Task: estimate the HSE result for Y2OS2 (P21/c).
Answer: E_form -2.87 eV/atom

Q: What does LDA give for the Y-Cu-In compound YCuIn (P-62m) (remark: doubtful: it includes the strain energy of another functional's geometry)?
A: The E_form is -0.50 eV/atom.

Q: What does GGA-PBEsol give for La2Sb4O8BrCl (I4/mmm)?
A: The E_form is -2.06 eV/atom.

Task: estimate the r2SCAN+D3(BJ) result for a 2D sheet of Y2GeCl2 (R-3m) (1-layer-thick film).
Answer: E_form -1.93 eV/atom

Q: What does r²SCAN give for Ag2AlGaSTe3 (P1)?
A: The E_form is -0.46 eV/atom.

Q: What does GGA-PBEsol give for SmScGe (I4/mmm)?
A: The E_form is -0.70 eV/atom.

Task: estimate the GGA-PBEsol result for the Pt-Ni-Al compound PtNi2Al3 (P-3m1).
Answer: E_form -0.77 eV/atom

Q: What does r2SCAN+D3(BJ) give for TiSn4S8Se2 (C2/m)?
A: The E_form is -0.71 eV/atom.

Q: What does PET-OMat-S (machine-learned potential) give for a 2D sheet of lanthanum lead iodide (La2PbI2) (R-3m) (1-layer-thick film) (remark: doubtful: it includes the strain energy of another functional's geometry)?
A: The E_form is -1.23 eV/atom.

Q: What does HSE give for cesium potassium sulfide (CsKS) (Pnma) (remark: doubtful: it includes the strain energy of another functional's geometry)?
A: The E_form is -1.11 eV/atom.

Q: What does MS-PBEl give for the Ca-Pd-Bi compound CaPdBi (F-43m) (remark: doubtful: it includes the strain energy of another functional's geometry)?
A: The E_form is -0.71 eV/atom.

Q: What does rSCAN give for MgTaVO6 (Cm)?
A: The E_form is -2.89 eV/atom.

Task: estimate the GGA-PBEsol result for the Ti-Co-Ga compound TiCoGa2 (Cmcm).
Answer: E_form -0.44 eV/atom

Task: estimate the HSE result for In6AsSb5 (Amm2) (remark: doubtful: it includes the strain energy of another functional's geometry).
Answer: E_form -0.03 eV/atom

Task: estimate the LDA result for NbVO4 (Pmc21) (remark: doubtful: it includes the strain energy of another functional's geometry).
Answer: E_form -2.80 eV/atom

Q: What does PET-OMAD-S (machine-learned potential) give for yttrium selenide (Y3Se2) (R-3c)?
A: The E_form is -1.40 eV/atom.

Q: What does PBEsol+D3(BJ) give for Zn3S2Se (Cmc21) (remark: doubtful: it includes the strain energy of another functional's geometry)?
A: The E_form is -0.76 eV/atom.

Task: estimate the PET-OMAD-S (machine-learned potential) result for Ga3BP4 (Pmm2).
Answer: E_form -0.30 eV/atom

Q: What does OFR2 give for Au4In2Sb (R-3m) (remark: doubtful: it includes the strain energy of another functional's geometry)?
A: The E_form is -0.08 eV/atom.

Q: What does MACE-MPA-0+D3(BJ) (machine-learned potential) give for barium iridium aluminum oxide (BaIrAlO6) (P312)?
A: The E_form is -1.97 eV/atom.

Task: estimate the GGA-PBEsol result for Mg4SnGeO8 (Cm).
Answer: E_form -2.33 eV/atom

Task: estimate the vdW-DF-C09 result for barium calcium iridium oxide (BaCaIr2O8) (C2) (remark: doubtful: it includes the strain energy of another functional's geometry).
Answer: E_form -1.67 eV/atom

Q: What does GGA-PBEsol give for the Ti-Rh-Co compound Ti5RhCo4 (P4/mmm)?
A: The E_form is -0.48 eV/atom.

Q: What does HSE give for V3CrSe8 (R-3m) (remark: doubtful: it includes the strain energy of another functional's geometry)?
A: The E_form is -0.80 eV/atom.

Task: estimate the PET-OMAD-S (machine-learned potential) result for the Sr-Zn compound SrZn2 (P6/mmm).
Answer: E_form -0.21 eV/atom

Task: estimate the PET-OMat-S (machine-learned potential) result for Ga2Al3AsSb4 (Cm).
Answer: E_form -0.18 eV/atom

Q: What does r2SCAN+rVV10 give for the V-Cr-Os-Ru compound V6CrOs3Ru2 (Immm)?
A: The E_form is -0.32 eV/atom.

Task: estimate the r2SCAN+rVV10 result for zirconium titanium niobium nitride (Zr2TiNbN4) (P-6m2) (remark: doubtful: it includes the strain energy of another functional's geometry).
Answer: E_form -1.77 eV/atom

Task: estimate the r²SCAN result for the Ta-W-Mo compound Ta3W3Mo2 (Immm).
Answer: E_form -0.12 eV/atom

Task: estimate the r2SCAN+rVV10 result for manganese aluminum silicide (Mn3Al9Si) (P63/mmc).
Answer: E_form -0.26 eV/atom

Q: What does rVV10 give for a 2D sheet of magnesium tin oxide (MgSnO2) (Pmm2) (1-layer-thick film)?
A: The E_form is -1.86 eV/atom.

Q: What does BEEF-vdW give for the Sr-Cu-Ga-Sn compound Sr2Cu4Ga3Sn (P-4m2) (remark: doubtful: it includes the strain energy of another functional's geometry)?
A: The E_form is -0.29 eV/atom.